{"compound": "Pt3Ni4Al7", "space_group": "P4/mmm", "system": "Ga substituting for Al (site 4 of 4), 7.14% Ga", "method": "r2SCAN", "lattice parameter a [Å]": 2.957, "lattice constant c [Å]": 20.66, "mean dopant-site bond length (CN = 14) [Å]": 2.676, "volume change per atom [%]": 0.152}
{"compound": "trigonal LaNiIn", "space_group": "P31m, #157", "system": "Au substitutional on Ni (Au(Ni)) (6-fold site), substitution level 1/9", "method": "r2SCAN", "lattice parameter a [Å]": 7.632, "lattice constant c [Å]": 4.057, "mean dopant-site bond length (CN = 6) [Å]": 2.852, "volume change per atom [%]": 1.733}
{"compound": "Y4PtIn3", "space_group": "P4/mmm", "method": "r2SCAN", "lattice parameter a [Å]": 3.515, "lattice constant c [Å]": 16.35, "D_calc [g/cm³]": 7.358, "mean nearest-neighbour distance [Å]": 3.171, "minimum nearest-neighbour distance [Å]": 3.001}
{"compound": "Cu3NbSeTe3", "space_group": "R3m", "system": "Cl substituting for Se, 1 in 4", "method": "r2SCAN", "lattice parameter a [Å]": 8.284, "lattice constant c [Å]": 10.34, "mean dopant-site bond length (CN = 4) [Å]": 2.607, "volume change per atom [%]": 0.194}